First-principles data

Within DFT-PBEsol, ScInN2 (R-3m) is found to have a Debye temperature derived from elastic moduli of 593.7 K. Within GAM, Be2CdZnSe4 (P3m1) is found to have a Debye temperature derived from elastic moduli of 277.7 K. Fr2KAsH2F4 (No. 139) was studied in DFT-PBEsol, where its Debye temperature derived from elastic moduli equals 208.1 K. Within PET-OMAD-S (machine-learned potential), Cu2HgCl3I (No. 1) is found to have a Debye temperature derived from elastic moduli of 132.5 K. Within DFT-PBEsol, BaAcGaO4 (No. 107) is found to have a Debye temperature derived from elastic moduli of 375.2 K. Within DFT-PBEsol, KNa2As (No. 160) is found to have a Debye temperature derived from elastic moduli of 214.3 K. LaZrN2 (R-3m) was studied in DFT-PBEsol, where its Debye temperature derived from elastic moduli equals 550.8 K. Ag2GeS3 (No. 9) was studied in DFT-PBEsol, where its Debye temperature derived from elastic moduli equals 221.5 K. Hf2MoNi (P4/mmm) was studied in DFT-HSE06, where its Debye temperature derived from elastic moduli equals 278.6 K. Within DFT-PBEsol, AgCd2AlTe4 (No. 121) is found to have a Debye temperature derived from elastic moduli of 175.1 K. In2AlPSb2 (I-4m2) was studied in DFT (LDA), where its Debye temperature derived from elastic moduli equals 256.0 K. MgZnGe (No. 216) was studied in GAM, where its Debye temperature derived from elastic moduli equals 246.4 K. Ba2Cu3O5 (Cmmm) was studied in DFT-PBEsol, where its Debye temperature derived from elastic moduli equals 375.0 K. In3Ga2AlAs6 (No. 25) was studied in PET-OMat-S (machine-learned potential), where its Debye temperature derived from elastic moduli equals 273.8 K. Within DFT-PBEsol, SrMgAsBr (P4/nmm) is found to have a Debye temperature derived from elastic moduli of 216.8 K. La2AuGe (No. 225) was studied in DFT-PBEsol, where its Debye temperature derived from elastic moduli equals 140.8 K. Ir2CuZn (No. 99) was studied in r²SCAN+rVV10, where its Debye temperature derived from elastic moduli equals 351.6 K. Ta4Mo3 (No. 191) was studied in DFT-PBEsol, where its Debye temperature derived from elastic moduli equals 274.6 K. Within PBE0-1/3, SrNb2O6 (No. 55) is found to have a Debye temperature derived from elastic moduli of 485.0 K. SrAuO2 (No. 12) was studied in DFT-r2SCAN, where its Debye temperature derived from elastic moduli equals 272.6 K. Within DFT-PBEsol, PdSnSe2 (No. 166) is found to have a Debye temperature derived from elastic moduli of 241.1 K. MoGaN2 (No. 156) was studied in DFT-PBEsol, where its Debye temperature derived from elastic moduli equals 485.9 K. CaPtGe (No. 44) was studied in DFT-PBEsol, where its Debye temperature derived from elastic moduli equals 273.7 K. GaTaO4 (No. 12) was studied in SevenNet-l3i5+D3(BJ) (machine-learned potential), where its Debye temperature derived from elastic moduli equals 423.9 K.